Computed values

formula	space group	method	remark	result
Ge2Si2O7	C2/c	HSE06	-	computed minimum direct energy gap 6.17 eV; computed band gap in the presence of spin-orbit coupling 6.04 eV
Y3Zr3NiSb2	P-62m	PBEsol	-	net magnetic moment μ 0.00 μB per atom
ErAs on GaAs(001)	-	r2SCAN	-	interfacial energy 0.875 J/m^2
film of SnS2(0001) (P-3m1) on Tm2O2S(0001) (P-3m1), fit 2	-	r2SCAN+rVV10 with HSE06 band edges	4f levels left out	valence band offset of SnS2 with respect to Tm2O2S -1.47 eV; conduction band offset of SnS2 with respect to Tm2O2S -3.32 eV
AlF3(01-12) (R-3c) on a SrGeO3(10-1) (C2/c) substrate	-	r2SCAN+rVV10	-	W_sep 1.18 J/m^2; shortest nearest-neighbour distance across the interface 1.79 Å; interface dipole 2.31 eV
Al(110) (Fm-3m) on a GaP(110) (F-43m) substrate	-	r2SCAN+rVV10	-	shortest nearest-neighbour distance across the interface 2.39 Å; interface dipole -1.01 eV
film of MgI2(0001) (P-3m1) on SnS2(0001) (P-3m1)	-	r2SCAN+rVV10 with HSE06 band edges	-	valence band offset of MgI2 with respect to SnS2 0.529 eV; conduction band offset of MgI2 with respect to SnS2 2.38 eV
NaLi2LuF6	R3	r2SCAN	-	calculated density 4.58 g/cm^3; energy relative to competing phases 95 meV/atom; cohesive energy 4.93 eV atom⁻¹
P42/mnm SnO2(101) on Pbam Ca2SnO4(010), fit 3	-	r2SCAN+rVV10 with HSE06 band edges	-	valence band offset of SnO2 with respect to Ca2SnO4 -0.187 eV; conduction band offset of SnO2 with respect to Ca2SnO4 -1.81 eV
film of As2Te3(201) (C2/m) on CsAu(110) (Pm-3m)	-	r2SCAN+rVV10 with HSE06 band edges	-	valence band offset of As2Te3 with respect to CsAu -0.664 eV; conduction band offset of As2Te3 with respect to CsAu -1.07 eV
In0.5Ga0.5As0.5625P0.4375/InGaP (In fraction 0.5), (001) orientation, at the in-plane lattice constant of GaAs	-	HSE06 with spin–orbit coupling	-	conduction band offset of In0.5Ga0.5P with respect to In0.5Ga0.5As0.5625P0.4375 0.288 eV; valence band offset of In0.5Ga0.5As0.5625P0.4375 with respect to In0.5Ga0.5P 0.390 eV; computed band gap of In0.5Ga0.5As0.5625P0.4375 1.26 eV; computed band gap of In0.5Ga0.5P 1.94 eV
PdIn/BeTe(001) stack	-	r2SCAN with HSE06 band edges	this method failed a lab check: a barrier's change between two contacts on one III–V crystal; this method failed a lab check: a barrier's change between two nitrides or other such compounds on Si or Ge	n-type barrier height 1.76 eV; p-type barrier height 0.646 eV